Within RPBE, Cl substituting for Ti at the coincidence interface of C54 TiSi2(001) with Ti-terminated TiN(111) (one solute atom per 1.38 nm², matched at 7:19 surface cells, rotated by 4.2°, TiN strained by -3.1% and -3.6%, with a the shortest axis and c the longest) (remark: not checked against measurements; an idealized interface, with no sites tried inside the TiN; the host has moments that may be an artifact; the interface was relaxed in a higher electronic state; the solute relaxes over 1 Å off that site) is found to have a lowest segregation energy, referenced to a substitutional site in bulk TiSi₂ (negative values favour segregation) of -3.63 eV.
Within RPBE, Mn substitution for Al at the (101)[010] symmetric tilt GB in CuAl₂ (θ phase) (one solute atom per 0.92 nm²) (remark: not checked against measurements; a lower structure of the clean boundary exists) is found to have a lowest segregation energy, referenced to a substitutional site in bulk CuAl₂ (negative values favour segregation) of -0.12 eV.
an unsupported 8-cation-layer (110) slab cleaved from ferroelectric o-Hf₀.₅Zr₀.₅O₂ (Pca21) (polar axis c, Hf and Zr in alternate planes, with 2 H2O taken up on each face per 37 Å² cell) was studied in one-shot HSE06 on r²SCAN+rVV10 orbitals and geometries (remark: not checked against measurements; sensitive to the arrangement of H; the k-mesh can miss a band edge), where its ionisation energy I measured to the upper of the slab's two vacuum levels equals 7.60 eV, its lower of the two faces' vacuum levels minus the valence band edge energy equals 7.48 eV, its higher-vacuum-level-side electron affinity equals 1.65 eV, its χ (surface with lower E_vac) equals 1.53 eV and its theoretical bandgap energy (counting any surface states) equals 6.0 eV.
An O atom (of a hydroxyl; neighbours Zn at 2.02 Å (which has 4 O), In at 2.21 Å (6 O), Zn at 2.26 Å (5 O); H at 0.970 Å; 0.97 Å from the defect) at interstitial H (charge +1; as a hydroxyl; nearest metals Zn at 2.5 Å, Zn at 2.7 Å, Zn at 2.8 Å, In at 2.9 Å and Ga at 3.6 Å) in amorphous 4:2:3 indium-gallium-zinc oxide was studied in r²SCAN with half a core hole (remark: such values missed their lab check; a learned potential made the glass), where its O K-edge XAS onset shift vs. the same atom in the defect-free structure equals 2.32 eV and its shift in the center of gravity of the O K-edge absorption relative to the same atom without the defect equals 1.15 eV.
Within ωB97X-D3(BJ), the encounter complex of Al(CH₃)₃ and CH₃CH(CH₃)OH in the gas-phase protolysis yielding Al(CH₃CH(CH₃)O)(CH₃)₂ and CH₄ (singlet) is found to have a scissile Al–C bond distance of 1.98 Å, a Mayer bond order of the Al–C bond broken in the reaction of 1.02, a scissile H–O bond distance of 0.97 Å, a Mayer bond order of the H–O bond broken in the reaction of 0.94, an Al–O distance (bond formed in the reaction) of 2.00 Å and a Mayer bond order of the Al–O bond formed in the reaction of 0.41.
Within r2SCAN, a pair made of tin at the indium position and nitrogen at the oxygen position in InGaZnO₄ [No. 10] (Ga and Zn ordered in rows, charge 0, on the O site with 1 Ga at 1.94 Å and 3 In at 2.21 to 2.23 Å and the In site with 6 O at 2.17 to 2.23 Å) (remark: such values missed their lab check, which had only other elements) is found to have an In 3d ΔBE (initial state, defective minus perfect crystal, 2-atom average at 2.6 Å from the defect center) of -0.12 eV, an initial-state chemical shift of the gallium 2p binding energy for one atom 2.6 Å from the centre of the defect, referenced to the perfect lattice of -0.18 eV, an In 3d ΔBE (initial state, defective minus perfect crystal, 2-atom average at 3.5 Å from the defect center) of 0.11 eV and an In 3d ΔBE (initial state, defective minus perfect crystal, 2-atom average at 4.2 Å from the defect center) of 0.15 eV.
Within r²SCAN+rVV10, a surface O atom (bonded to 2 H and Hf; donating an H bond to O; 0.4 Å above the adsorbate-free surface's top heavy atom) beside reacted acetic acid (split into C2H3O2 (on Hf) and H (on O)) on hydroxylated m-HfO₂(1̄11) with terminal and bridging OH coverages of 2.3 and 2.3 nm⁻² (coverage 0.76 per nm²) (remark: other products may be lower) is found to have a distance from O to its nearest bonded H neighbour of 0.97 Å, a longest O–H bond of 1.01 Å, an oxygen–hafnium bond length of 2.28 Å and a H···acceptor distance of the hydrogen bond donated to O of 1.65 Å.
Within r²SCAN-D4/SMD//B3LYP-D4 with 12 explicit outer waters, the aqueous equilibrium [Co(C2HO4)(H2O)5]⁺ ⇌ [Co(C2O4)(H2O)4] + H2O + H⁺ (ligand, in any protonation state: oxalate) (remark: the same calculation in ωB97M-V/SMD missed its lab check; the method's mean absolute error on like measurements is 2.6 log units) is found to have a pK_a at 25 °C of -2.7.